{"formula": "yttrium zirconate", "sg": "Fd-3m", "xc": "DFT (r2SCAN)", "minimum directional electron effective mass [m_0]": 0.82, "largest principal value of the conduction-band effective mass tensor [m_0]": 0.82, "vertical energy gap from the conduction band edge to the next band up [eV]": 1.85, "minimum energy separation to the next conduction band for states near the CBM [eV]": 1.73, "energy separation between the CBM and the opposite-spin conduction band edge [eV]": 0.00, "mh* along the lightest direction [m_0]": 1.53}
{"formula": "Sr4Sb2Se", "sg": "I-42d", "xc": "r²SCAN+rVV10", "minimum directional electron effective mass [m_0]": 0.20, "largest principal value of the conduction-band effective mass tensor [m_0]": 1.23, "DOS effective mass of electrons mde [m_0]": 0.57, "vertical energy gap from the conduction band edge to the next band up [eV]": 0.26, "minimum energy separation to the next conduction band for states near the CBM [eV]": 0.17, "energy separation between the CBM and the opposite-spin conduction band edge [eV]": 0.00}
{"formula": "Zn3AsI3", "sg": "Pmm2", "xc": "r²SCAN+rVV10", "minimum directional electron effective mass [m_0]": 0.18, "largest principal value of the conduction-band effective mass tensor [m_0]": 0.24, "DOS effective mass of electrons mde [m_0]": 0.19, "vertical energy gap from the conduction band edge to the next band up [eV]": 1.09, "minimum energy separation to the next conduction band for states near the CBM [eV]": 1.02, "energy separation between the CBM and the opposite-spin conduction band edge [eV]": 0.00}
{"formula": "SrPbSe2", "sg": "R-3m", "xc": "r²SCAN+rVV10", "minimum directional electron effective mass [m_0]": 0.20, "largest principal value of the conduction-band effective mass tensor [m_0]": 0.76, "DOS effective mass of electrons mde [m_0]": 0.29, "vertical energy gap from the conduction band edge to the next band up [eV]": 1.30, "minimum energy separation to the next conduction band for states near the CBM [eV]": 1.22, "energy separation between the CBM and the opposite-spin conduction band edge [eV]": 0.00}